First-principles data

Within r²SCAN, Hf3NiRh2InAl2 (Amm2, #38) is found to have a C11 of 173 GPa, a C12 of 146 GPa, a C13 of 134 GPa, a C22 of 244 GPa, a C23 of 99.5 GPa and a C33 of 252 GPa.